1. Sc4Ag4Al3Ga (Imm2): r2SCAN+rVV10 (remark: doubtful: the cell and its end members may not have kept one structure) E_mix (ref. ScAgGa and ScAgAl, both P-6m2) -1.219 meV/atom